Calculated properties

Within r2SCAN, CoCrAs2S2 (No. 4) is found to have a density of 5.65 g/cm³ and a cohesive energy of 3.81 eV/atom.
Within r2SCAN, CrAl2H6 (No. 225) is found to have a density of 3.20 g/cm³, an energy above competing phases of 94 meV/atom and a cohesive energy of 2.73 eV/atom.
GaHCl2 (No. 15) was studied in r2SCAN+D4, where its density equals 2.64 g/cm³.
Na4Ca4Al7F33 (I4/mmm) was studied in r2SCAN, where its density equals 2.78 g/cm³, its energy above competing phases equals 22 meV/atom and its cohesive energy equals 5.21 eV/atom.
Within r2SCAN+U, Rb2MgCrF6 (No. 139) is found to have a density of 4.18 g/cm³ and an energy above competing phases of 24 meV/atom.
SrLaCrO4 (No. 107) was studied in r2SCAN+U, where its density equals 6.11 g/cm³ and its energy above competing phases equals -21 meV/atom.
LaBi2O4I (No. 99) was studied in r2SCAN+rVV10, where its density equals 7.88 g/cm³, its energy above competing phases equals 134 meV/atom and its cohesive energy equals 4.75 eV/atom.
CoHfGeTe2 (No. 129) was studied in r2SCAN, where its density equals 7.82 g/cm³, its energy above competing phases equals 184 meV/atom, its cohesive energy equals 4.36 eV/atom and its states at Fermi level equals 0.39 per eV per atom.
Within r2SCAN+rVV10, ordered Sn0.5Ge0.5Se (No. 31) is found to have a density of 5.72 g/cm³, an energy above competing phases of 23 meV/atom and a cohesive energy of 3.57 eV/atom.
SrCuIO6 (P312) was studied in r2SCAN+rVV10, where its density equals 5.13 g/cm³, its energy above competing phases equals -34 meV/atom and its cohesive energy equals 3.98 eV/atom.
Within r2SCAN, B2 RhAl is found to have a density of 8.18 g/cm³, a cohesive energy of 5.68 eV/atom and a states at Fermi level of 0.214 per eV per atom. In experiments on it, the density is 8.1 g/cm³ (X-ray).
Within PBE, LaVN2 (No. 129) is found to have a density of 6.61 g/cm³, an energy above competing phases of 117 meV/atom, a cohesive energy of 6.16 eV/atom and a states at Fermi level of 0.57 per eV per atom.